Q: What does r2SCAN ΔSCF on r2SCAN+rVV10 geometries give for a surface O atom (bonded to Si, and to Ti of the adsorbate; 0.2 Å below the adsorbate-free surface's top heavy atom) beside the adsorbed product of the step O-Ti(C5Me5)(OMe)2* + O3 → O-Ti(OMe)2(C5Me5O3)* (earlier: Ti(C5Me5)(OMe)3 binds at O-H and loses OMe as MeOH) on (101) surface of α-cristobalite SiO2 with a single-silanol density of 4.9 nm⁻² (coverage 0.61 × 10¹⁴ cm⁻²) (remark: its lab check passed, but had no case like this; the product may have lower forms)?
A: The EB(O 1s) (adsorbate-free surface E_vac = 0, calibrated to one experimental line) is 536.86 eV, the O 1s core-level shift with respect to the substrate line is -1.11 eV, the initial-state contribution to the O 1s core-level shift relative to the substrate peak is -0.12 eV and the core-hole screening contribution to the O 1s BE shift relative to the substrate signal is -0.99 eV.

Q: What does r2SCAN ΔSCF on r2SCAN+rVV10 geometries give for an O atom (in C2H6GaO; bonded to H and Ga, and to Hf of the surface) of the adsorbed product of the step O-GaEt2* + H2O → O-GaEt(OH)* + C2H6 (earlier: GaEt3 binds at O-H and loses Et as C2H6) on HfO2(-111) (monoclinic, hydroxylated, 2.3 terminal OH nm⁻² + 2.3 bridging OH nm⁻²) (coverage 0.76 × 10¹⁴ cm⁻²) (remark: its lab check passed, but had no case like this; the product may have lower forms)?
A: The EB(O 1s) (adsorbate-free surface E_vac = 0, calibrated to one experimental line) is 537.18 eV, the O 1s core-level shift with respect to the substrate line is 1.98 eV, the initial-state contribution to the O 1s core-level shift relative to the substrate peak is 0.79 eV and the core-hole screening contribution to the O 1s BE shift relative to the substrate signal is 1.19 eV.